Calculated properties

InSiSe₃ (No. 162) / rev-vdW-DF2 / volume 25 Å³ per atom